Simulation summary

Crystal, Symmetry, System, Method, Remark, Result
pristine W(110), -, "one impact of a neutral 35 eV Ar atom, incident along the normal, aimed at a point 0.1 Å from the highest W atom, on a line that passes 0.10 Å from W at the top and 1.48 Å from W 2.1 Å below the top, slab at 0 K", r²SCAN molecular dynamics, "one trajectory, not a mean", "E_kin of the remaining atoms at the final time step (339 fs) 6.52 eV; potential energy change at the end of the simulation (339 fs) 7.15 eV; E_diss (damping into the surrounding solid, end of the 339 fs run) 4.55 eV"
fluorite calcium fluoride, -, "interstitial H (H_i) diffusion, path: the lowest for long-range travel, charge -1", PBEsol, not checked against measurements, barrier height for migration 0.57 eV
gas-phase dissociative ionization e⁻ + GeMeBr3 → GeBr3 + CH3⁺ + 2 e⁻, -, -, ωB97M-V//ωB97X-D3(BJ), not checked against measurements, 0 K thermochemical limit for the reaction 12.91 eV
amorphous oxide with a metal composition of In:Ga:Zn = 4:2:3, -, "O atom (of a hydroxyl; neighbours In at 2.20 Å (which has 5 O), In at 2.23 Å (6 O), Zn at 2.31 Å (3 O); H at 0.981 Å; 0.98 Å from the defect) at interstitial H (charge -1; as a hydroxyl; nearest metals Zn at 2.6 Å, In at 2.6 Å, In at 2.7 Å, Ga at 2.8 Å and Ga at 3.1 Å)", LAK on r²SCAN geometries, "such values missed their lab check; a learned potential made the glass; it may ionize in a larger cell; metals trap two of the electrons, and in HSE06 such forms are almost never as stable as charge +1", ¹⁷O NMR quadrupolar coupling parameter C_Q -5.57 MHz; EFG asymmetry parameter η 0.39
HCO(ads) → CH(ads) + O(ads) on Si-terminated NbSi2(10-12), -, -, rev-vdW-DF2, -, "C-O separation at the saddle point for the dissociating bond 1.92 angstrom; imaginary frequency of the transition state (magnitude, rigid slab) 426 1/cm; net adsorbate charge at the transition state from Bader analysis -2.15 e; zero-point energy contribution to the forward activation barrier -0.05 eV"
chlorine-passivated Ge(100)-2×1 surface with one chlorine atom on each dimer atom, -, "etch step (*Ge)2(*GeCl)GeCl + HF(g) → (*Ge)2GeClF + *GeHCl (HF breaking the Ge-Ge dimer bond), 1.28 nm² cell", transition-state theory on HSE06-D3(BJ)//r²SCAN+rVV10, r2SCAN+rVV10 missed its lab check on barriers, "log10 of the forward rate per vacant site (s⁻¹) from the gas at a reactant partial pressure of 1 Torr and 25 °C -20.2; log10 of the forward rate per vacant site (s⁻¹) from the gas at a reactant partial pressure of 1 Torr and 250 °C -10.2; log10 of the forward rate per vacant site (s⁻¹) from the gas at a reactant partial pressure of 1 Torr and 600 °C -4.8; log10 k (k in s⁻¹, reaction from the adsorbed state, 25 °C) -12.6"
ordered In0.75Al0.25As, "P-43m, cubic", "Ru on the Al site, an ordered alloy", HSE06, -, zero-phonon transition energy for hole capture by the q = 0 defect 0.74 eV; Franck-Condon shift dFC for capture of a hole by a center of charge 0 0.19 eV; mean energy of the phonons coupled to hole capture by a centre of charge 0 21 meV; lower bound on the HR factor for hole capture at charge 0 9.1; classical barrier ΔEb for non-radiative hole capture in the 0 charge state 0.40 eV; photoluminescence peak energy for radiative recombination of a valence-band hole with the defect in charge state 0 0.55 eV
titanium monosilicide, "Pnma, orthorhombic", N in an interstitial position, PBEsol + defect scattering theory, "not checked against measurements; only the initial slope, as a whole at.% may add far less", direction-averaged residual resistivity per atomic percent in the dilute limit 73.2 μΩ cm per at.%
dication [Sn(NH3)(H2O)5]²⁺ in water, -, "pentagonal pyramidal, singlet", ωB97M-V/SMD//B3LYP-D4 with 12 explicit outer waters, -, sum of IAO charges on the outer-shell water molecules 0.45 e
an interstitial N2 molecule in amorphous In-Ga oxide (In:Ga = 3:1), -, "charge 0, as an N2 molecule, with N bonded to In at 2.40 Å, and N bonded to no metal", r2SCAN, a learned potential made the glass, "r(N–N) 1.092 angstrom; highest defect-mode frequency in the harmonic, fixed-host approximation 2402 1/cm; avg. Bader charge per atom of that N -0.04 e"
bis(cyclopentadienyl)ruthenium adsorbed on a bare Co(0001) slab, -, "coverage 1.19 per nm², reacted: split into RuC10H9 (on Co) and H (on Co), 1 C-H bond opened", rev-vdW-DF2, the same calculation in r2SCAN+rVV10 missed its lab check; other products may be lower, "adsorption energy with surface reaction, referenced to the gas-phase molecule (exothermic negative) -1.10 eV"
gas-phase dissociative electron attachment e⁻ + Mo(PhEt)(CO)2 → Mo(PhEt)(CO)⁻ + CO, -, PhEt: ethylbenzene, ωB97M-V//ωB97X-D3(BJ), not checked against measurements, 0 K thermochemical limit for the reaction 1.27 eV
gas-phase ion-pair formation e⁻ + Ge(hmds) → Ge⁻ + hmds⁺ (rearranged) + e⁻, -, hmds: bis(trimethylsilyl)amido, PBE0-D3(BJ)//ωB97X-D3(BJ), not checked against measurements, 0 K thermochemical limit for the reaction 8.04 eV
cubic boron arsenide, -, "Si on the B site, charge +1, no free-carrier scattering", HSE06 (partly with r²SCAN force constants) + T-matrix and Boltzmann transport, the same calculation in r2SCAN missed its lab check on dopants that give free carriers, defect concentration for a 10% reduction in lattice thermal conductivity at 300 K 1e+18 per cm³; defect concentration for a 50% reduction in lattice thermal conductivity at 300 K 1.3e+19 per cm³
second transition state in the aqueous oxidation of the Ge-Ge bond of Ge(GeH3)(OH)2-GeH3 (a cluster model of germanium) by HOCl, -, "3 further explicit waters, etchant at 1 mol/L, multistep oxidation; at this point: Ge-O forms, Ge-Ge breaks and O-Cl breaks", B3LYP-D4/C-PCM, -, Ge(central)–Ge(leaving) bond length 2.594 angstrom; imag. freq. (abs. value) 414 1/cm
Sr4Bi3, "I-43d, cubic", r2SCAN structure, r²SCAN+SOC + Boltzmann transport with a constant mean free path, "not checked against measurements; without dispersion, so weakly bound layers or chains may lie too far apart", transverse orbital magnetoresistance Δρ/ρ at Bλ = 100 T nm (averaged over three axes) 3.9 %; transverse orbital magnetoresistance Δρ/ρ at Bλ = 1000 T nm (averaged over three axes) 68 %; orbital LMR at B × MFP = 100 T nm (mean of three axes) 3.0 %; orbital LMR at B × MFP = 1000 T nm (mean of three axes) 24 %